α-cristobalite SiO2(101) with a single-silanol density of 4.9 nm⁻², band of the C-C stretch of CH3 bonded to C (mixed with the rock of CH3 bonded to C; the higher in wavenumber of 2 such; 2 modes per cell) at the reacting site after the step O-H* + Hf(OEt)4 → O-Hf(OEt)3* + EtOH, in-plane cell area of 1.6 nm² | GGA-PBEsol (remark: the product may have lower forms) | mean bond distance of the stretching bonds 1.514 Å